DFT results

r2SCAN gives near-interface V_Ga, fully strained (pseudomorphic) In₀.₅Ga₀.₅As on InP(001) (5.2 Å into the In0.5Ga0.5As from interface 1, at a site bonded to 4 As) (remark: one site in one model; one charge is only metastable; the defect moves or rebonds away from this site; not converged with the cell's size; the same calculation in HSE06 missed its lab check) an E_t − E_v (+3/+1), In₀.₅Ga₀.₅As of -0.40 eV, an E_t − E_v (+1/0), In₀.₅Ga₀.₅As of 0.67 eV and an E_t − E_v (+1/-3), In₀.₅Ga₀.₅As of 0.32 eV.